Calculated properties

r²SCAN+rVV10 gives TiTeF8 (P2_1/m) a volume of 16 Å³ per atom.